DFT results

Calculations on the reaction B-O + HBr → B-Br + H-O of one molecule with one B-O bond in borophosphosilicate glass with three B and two P to 14 Si (modelled as Si28B6P4O75) (at one 1.38 Å bond picked for a low transition state, with the attacked B bonded to 3 O, and the leaving O to 1 B and 1 Si at an angle of 127° to the bond) with PBE0-D3(BJ) on r2SCAN+rVV10 geometries (remark: not checked against measurements; the glass is a bond-switching model) yield an E(pre-reaction complex) − E(empty glass) − E(free molecule) of -0.53 eV.
With r2SCAN on r2SCAN+rVV10 geometries, we obtain for the reaction Ca-O + H2 → Ca-H + H-O of one molecule with one Ca-O bond in a-CaMgSi2O6 (at one 2.31 Å bond picked for a low transition state, with the attacked Ca bonded to 6 O, and the leaving O to 1 Si and 2 Ca at angles of 108° and 132° to the bond) (remark: not checked against measurements; a learned potential made the glass; the search is unsure in glasses with a metal) an E(pre-reaction complex) − E(empty glass) − E(free molecule) of 0.09 eV.